According to r2SCAN+rVV10, a free-standing rock-salt (Fm-3m) AlN(100) slab with 8 cation layers (2×2 cell, with 2 H2O taken up on each face per 32 Å² cell) (remark: not checked against measurements; it may have no barrier to the lower form; only metastable) has a mean bond length of N bound to 4 cations (at the surface) of 1.93 Å, a mean Bader charge of N bound to 4 cations (at the surface) of -2.36 e, a mean bond length of NH2 bound to 2 cations (at the surface) of 1.90 Å, a mean Bader charge of NH2 bound to 2 cations (at the surface) of -0.85 e, a mean bond length of O bound to 4 cations (at the surface) of 1.94 Å and a mean Bader charge of O bound to 4 cations (at the surface) of -1.72 e.